Simulation summary

## bare TiN(100), reaction Mo(cht)(CO)3 → C10H7MoO3* + H* (by C-H scission, on the surface's metal atoms; Mo(cht)(CO)3 = tricarbonyl(cycloheptatriene)molybdenum) at a full inhibitor layer of bis(dimethylamino)dimethylsilane (bound by SiMe2(NMe2)2 → SiC4H12N* + C2H6N*; 1.1 per nm²), less one molecule per cell,, 1.78 nm² cell, gas at 10 Pa
transition-state theory on optB88-vdW//r2SCAN+rVV10 results
remark: not checked against measurements; with estimated vibrations
log10 of the rate constant of the reaction from the adsorbed state in s⁻¹ (250 °C): -0.1

## amorphous HfO₂ with 6.7 OH/nm², reaction O-H* + Hf(NMe2)4 → O-Hf(NMe2)3* + HNMe2 (Hf(NMe2)4 = tetrakis(dimethylamido)hafnium) at a full inhibitor layer of butanoic acid (bound by nPrCOOH + OH* → C4H7O2* + H2O; 5.0 per nm²), less one molecule per cell,, 1.19 nm² cell, gas at 10 Pa
transition-state theory on r2SCAN+rVV10 results
remark: not checked against measurements; a surface atom is drawn up, over an unknown barrier; an unconfirmed saddle; one patch of a glass that a learned potential made; the top may be a constrained point on the way into the layer; with estimated vibrations
log10 of the net rate per site in s⁻¹, ignoring competing reactions (150 °C): -11.2
log10 of the net rate per site in s⁻¹, ignoring competing reactions (250 °C): -10.2
log10 of the net rate per site in s⁻¹, ignoring competing reactions (350 °C): -9.5

## clean W(110), reaction Mo(cht)(CO)3 → Mo(cht)(CO)2* + CO* (Mo(cht)(CO)3 = tricarbonyl(cycloheptatriene)molybdenum) at a full inhibitor layer of ethanol (bound by EtOH → C2H5O* + ½ H2; 6.7 per nm²), less one molecule per cell,, 1.48 nm² cell
optB88-vdW//r2SCAN+rVV10 results
remark: not checked against measurements; a higher saddle may lie on the way; a spectator ligand has slipped on or left its metal; from a constrained structure, not a true saddle; the reference layer relaxed to a lower form
transition-state energy (relative to the separated reactants): 1.96 eV
activation barrier (from the adsorbed state): 2.48 eV
shift of the transition-state energy by the inhibitor (inhibited less uninhibited surface, each at its best site): 6.78 eV